Simulation summary

| crystal | symmetry | system | method | remark | result |
|---|---|---|---|---|---|
| NiNbP | Pnma, no. 62 | dilute-limit Bi incorporation | r2SCAN | it replaces P | solution energy at the solubility limit 2.96 eV; volume change 15.2 Å³ per solute atom |
| GaCaN | P4/nmm, no. 129 | dilute-limit Ta incorporation | r2SCAN | it replaces Ca | solution energy at the solubility limit 0.97 eV; volume change -15.1 Å³ per solute atom |
| ordered Hf₀.₅Ti₀.₅N | P4/mmm, no. 123 | dilute-limit Ta incorporation | r2SCAN | it replaces Hf | solution energy at the solubility limit 0.35 eV; volume change -2.4 Å³ per solute atom |
| Y₄C₅ | Pbam, no. 55 | dilute-limit Cu incorporation | r2SCAN | it replaces C | solution energy at the solubility limit 1.79 eV; volume change 2.2 Å³ per solute atom |
| B20 CoSi | - | dilute-limit Ga incorporation | r2SCAN | it replaces Si | solution energy at the solubility limit 0.23 eV; volume change 3.0 Å³ per solute atom |
| Fe₂CoSe₄ | C2/m, no. 12 | dilute-limit Pd incorporation | r2SCAN | it replaces Co | solution energy at the solubility limit 0.12 eV; volume change 5.5 Å³ per solute atom; solute magnetic moment 0.1 Bohr magnetons |
| B2 FeCo | Pm-3m | dilute Al solute | r2SCAN | it replaces Fe | solution energy at the solubility limit 0.03 eV; volume change 0.3 Å³ per solute atom |
| Ni₄HfP₂ | P4₂/mnm, no. 136 | dilute-limit S incorporation | r2SCAN | it replaces P | solution energy at the solubility limit 0.82 eV; volume change 0.3 Å³ per solute atom |
| alpha-Nb₂C | Pnma, no. 62 | dilute-limit Al incorporation | r2SCAN | it replaces Nb | solution energy at the solubility limit 1.88 eV; volume change -2.3 Å³ per solute atom |
| Mo15S19 | P63/m | dilute Al solute | r2SCAN | it replaces S | solution energy at the solubility limit 1.25 eV; volume change -7.2 Å³ per solute atom |
| TiHf₂N₂ | C2/m, no. 12 | dilute-limit Ag incorporation | r2SCAN | it replaces Ti | solution energy at the solubility limit 2.67 eV; volume change 3.7 Å³ per solute atom |
| GaRhHf | P6̄2m, no. 189 | dilute-limit In incorporation | r2SCAN | it replaces Ga | solution energy at the solubility limit 0.04 eV; volume change 5.6 Å³ per solute atom |
| L10 IrMn | - | dilute-limit W incorporation | r2SCAN | it replaces Mn | solution energy at the solubility limit 0.25 eV; volume change 5.5 Å³ per solute atom; solute magnetic moment 0.1 Bohr magnetons |
| PdYb₃ | Pnma, no. 62 | dilute-limit Ba incorporation | r2SCAN | it replaces Yb | solution energy at the solubility limit 0.67 eV; volume change 15.6 Å³ per solute atom |
| GaPtTh | P6̄2m, no. 189 | dilute-limit Al incorporation | r2SCAN | it replaces Ga | solution energy at the solubility limit -0.02 eV; volume change 0.6 Å³ per solute atom |
| Co₂CaGe₂ | I4/mmm, no. 139 | dilute B dopant on a Ge site (B_Ge) | r2SCAN | - | solution energy at the solubility limit 0.75 eV; volume change -9.3 Å³ per solute atom |
| chalcopyrite InCuSe₂ | I4̄2d, no. 122 | dilute-limit Sn incorporation | r2SCAN | it replaces In | solution energy at the solubility limit 0.71 eV; volume change 7.1 Å³ per solute atom |
| Sc₄SeS₂ | R3̄m, no. 166 | dilute-limit Hf incorporation | r2SCAN | it replaces Sc | solution energy at the solubility limit 0.68 eV; volume change -3.3 Å³ per solute atom |
| MnPt | P4/mmm | dilute Bi solute | r2SCAN | it replaces Mn | solution energy at the solubility limit 2.42 eV; volume change 14.7 Å³ per solute atom |
| Zr₂Si | I4/mcm, no. 140 | dilute-limit Cu incorporation | r2SCAN | it replaces Si | solution energy at the solubility limit 0.35 eV; volume change -0.2 Å³ per solute atom |
| ErP | Fm-3m | dilute Cu solute | r2SCAN | it replaces P | solution energy at the solubility limit 0.59 eV; volume change -0.4 Å³ per solute atom |
| AlHf₃N | Cmcm, no. 63 | dilute-limit Sr incorporation | r2SCAN | it replaces Hf | solution energy at the solubility limit 2.87 eV; volume change 12.2 Å³ per solute atom |
| TaCr2 | P63/mmc | dilute As solute | r2SCAN | it replaces Cr | solution energy at the solubility limit 0.24 eV; volume change 0.4 Å³ per solute atom |
| TiW7 | Im-3m | dilute Al solute | r2SCAN | it replaces W | solution energy at the solubility limit 0.82 eV; volume change -0.5 Å³ per solute atom |
| pyrochlore Ir₂Bi₂O₇ | - | dilute-limit Si incorporation | r2SCAN | it replaces Bi | solution energy at the solubility limit 0.88 eV; volume change -3.1 Å³ per solute atom |
| MoTe₂ | P2₁/m, no. 11 | dilute-limit Sn incorporation | r2SCAN+rVV10 | it replaces Te | solution energy at the solubility limit 0.82 eV; volume change 4.2 Å³ per solute atom |
| Bi₂MnCa | P4/nmm, no. 129 | dilute-limit Te incorporation | r2SCAN+rVV10 | it replaces Bi | solution energy at the solubility limit 1.06 eV; volume change -0.8 Å³ per solute atom |
| ZrScN₂ | P4/mmm, no. 123 | dilute-limit Si incorporation | r2SCAN | it replaces Zr | solution energy at the solubility limit 3.56 eV; volume change -5.0 Å³ per solute atom |
| NbTi₃N₄ | Pm3̄m, no. 221 | dilute O dopant on a N site (O_N) | r2SCAN | - | solution energy at the solubility limit 0.25 eV; volume change 1.3 Å³ per solute atom |
| Nb3VS6 | P6322 | dilute F solute on S's site | r2SCAN | - | solution energy at the solubility limit 1.27 eV; volume change -2.7 Å³ per solute atom |
| Pd2Si | P-62m | dilute Al solute | r2SCAN | it replaces Si | solution energy at the solubility limit -0.01 eV; volume change 2.0 Å³ per solute atom |
| Ti₅Si | R32, no. 155 | dilute-limit La incorporation | r2SCAN | it replaces Si | solution energy at the solubility limit 2.12 eV; volume change 17.6 Å³ per solute atom |